Within r²SCAN+U shifted to the HSE06 gap, Co₃O₂F₄ (space group P2₁/c, no. 14) is found to have an electronic contribution to the dielectric constant of 4.37, an index of refraction at 589 nm of 2.36 and a birefringence (λ = 589 nm) of 0.522.